Calculated properties

[r2SCAN] Cu3Ga7 (Im-3m): absorption cross section per unit volume of a small sphere in water from 400 to 700 nm = 7.1 μm²/μm³, absorption cross section per unit volume of a small sphere in water from 700 to 1350 nm = 1.7 μm²/μm³
[r2SCAN+rVV10] orthorhombic AgPoBr₄ (Cccm): absorption cross section per unit volume of a small sphere in water from 400 to 700 nm = 40 μm²/μm³, absorption cross section per unit volume of a small sphere in water from 700 to 1350 nm = 7.4 μm²/μm³
[r2SCAN] Hf3PtCu2 (P-3m1): absorption cross section per unit volume of a small sphere in water from 400 to 700 nm = 24 μm²/μm³, absorption cross section per unit volume of a small sphere in water from 700 to 1350 nm = 5.1 μm²/μm³
[r2SCAN] Ta4Nb3W2 (C2/m): absorption cross section per unit volume of a small sphere in water from 400 to 700 nm = 13 μm²/μm³, absorption cross section per unit volume of a small sphere in water from 700 to 1350 nm = 5.4 μm²/μm³
[r2SCAN] cubic Hf₃Al₃N (hafnium aluminum nitride) (Fd3̄m): absorption cross section per unit volume of a small sphere in water from 400 to 700 nm = 13 μm²/μm³, absorption cross section per unit volume of a small sphere in water from 700 to 1350 nm = 6.0 μm²/μm³
[r2SCAN] ZnZr4N2S (P-6m2): absorption cross section per unit volume of a small sphere in water from 400 to 700 nm = 18 μm²/μm³, absorption cross section per unit volume of a small sphere in water from 700 to 1350 nm = 4.6 μm²/μm³
[r2SCAN] orthorhombic Ca₂AuGe₃ (calcium gold germanide) (Fmmm): absorption cross section per unit volume of a small sphere in water from 400 to 700 nm = 11 μm²/μm³, absorption cross section per unit volume of a small sphere in water from 700 to 1350 nm = 7.0 μm²/μm³
[r2SCAN] orthorhombic LaRh₅Sb₂ (lanthanum rhodium antimonide) (Immm): absorption cross section per unit volume of a small sphere in water from 400 to 700 nm = 17 μm²/μm³, absorption cross section per unit volume of a small sphere in water from 700 to 1350 nm = 4.3 μm²/μm³
[r2SCAN] A15 Mo₃Ge: absorption cross section per unit volume of a small sphere in water from 400 to 700 nm = 8.3 μm²/μm³, absorption cross section per unit volume of a small sphere in water from 700 to 1350 nm = 4.4 μm²/μm³
[r2SCAN] tetragonal intermetallic Ag₂HfSn (P4/mmm): absorption cross section per unit volume of a small sphere in water from 400 to 700 nm = 14 μm²/μm³, absorption cross section per unit volume of a small sphere in water from 700 to 1350 nm = 7.1 μm²/μm³
[r2SCAN] HfRh6Zn5 (Cmmm): absorption cross section per unit volume of a small sphere in water from 400 to 700 nm = 16 μm²/μm³, absorption cross section per unit volume of a small sphere in water from 700 to 1350 nm = 6.7 μm²/μm³
[r2SCAN+U] tetragonal Mg₆MnCrO₈ (magnesium manganese chromium oxide) (P4/mmm): absorption cross section per unit volume of a small sphere in water from 400 to 700 nm = 1.4 μm²/μm³, absorption cross section per unit volume of a small sphere in water from 700 to 1350 nm = 9.3 μm²/μm³
[r2SCAN] orthorhombic intermetallic Mg₆Rh₅Zn (Immm): absorption cross section per unit volume of a small sphere in water from 400 to 700 nm = 23 μm²/μm³, absorption cross section per unit volume of a small sphere in water from 700 to 1350 nm = 4.9 μm²/μm³
[r2SCAN] orthorhombic Zr₆ZnC₄ (zirconium zinc carbide) (Cmcm): absorption cross section per unit volume of a small sphere in water from 400 to 700 nm = 14 μm²/μm³, absorption cross section per unit volume of a small sphere in water from 700 to 1350 nm = 7.5 μm²/μm³
[r2SCAN] orthorhombic intermetallic TiCuZnSn (Pmmm): absorption cross section per unit volume of a small sphere in water from 400 to 700 nm = 13 μm²/μm³, absorption cross section per unit volume of a small sphere in water from 700 to 1350 nm = 6.3 μm²/μm³
[r2SCAN] trigonal intermetallic Pd₄Cu₃Al₂ (P3̄m1): absorption cross section per unit volume of a small sphere in water from 400 to 700 nm = 28 μm²/μm³, absorption cross section per unit volume of a small sphere in water from 700 to 1350 nm = 3.3 μm²/μm³
[r2SCAN] tetragonal ordered LaMg₀.₅Zn₁.₅Ga₂ (P4̄m2): absorption cross section per unit volume of a small sphere in water from 400 to 700 nm = 13 μm²/μm³, absorption cross section per unit volume of a small sphere in water from 700 to 1350 nm = 5.2 μm²/μm³
[r2SCAN] orthorhombic intermetallic Sc₃RhCu (Cmcm): absorption cross section per unit volume of a small sphere in water from 400 to 700 nm = 24 μm²/μm³, absorption cross section per unit volume of a small sphere in water from 700 to 1350 nm = 6.9 μm²/μm³
[r2SCAN] Ba3Rh3In (Cmcm): absorption cross section per unit volume of a small sphere in water from 400 to 700 nm = 16 μm²/μm³, absorption cross section per unit volume of a small sphere in water from 700 to 1350 nm = 5.5 μm²/μm³
[r2SCAN] tetragonal CaRuRhB₂ (calcium ruthenium rhodium boride) (I4̄m2): absorption cross section per unit volume of a small sphere in water from 400 to 700 nm = 13 μm²/μm³, absorption cross section per unit volume of a small sphere in water from 700 to 1350 nm = 7.2 μm²/μm³
[r2SCAN] hexagonal MgRhAs (magnesium rhodium arsenide) (P6̄2m): absorption cross section per unit volume of a small sphere in water from 400 to 700 nm = 18 μm²/μm³, absorption cross section per unit volume of a small sphere in water from 700 to 1350 nm = 4.6 μm²/μm³
[r2SCAN] hexagonal HfNb₂B₆ (hafnium niobium boride) (P6/mmm): absorption cross section per unit volume of a small sphere in water from 400 to 700 nm = 22 μm²/μm³, absorption cross section per unit volume of a small sphere in water from 700 to 1350 nm = 3.7 μm²/μm³
[r2SCAN] hexagonal intermetallic CaRh₆Bi₄ (P6̄m2): absorption cross section per unit volume of a small sphere in water from 400 to 700 nm = 16 μm²/μm³, absorption cross section per unit volume of a small sphere in water from 700 to 1350 nm = 4.8 μm²/μm³
[r2SCAN] tetragonal Co₂B (cobalt boride) (I4/mcm): absorption cross section per unit volume of a small sphere in water from 400 to 700 nm = 12 μm²/μm³, absorption cross section per unit volume of a small sphere in water from 700 to 1350 nm = 4.8 μm²/μm³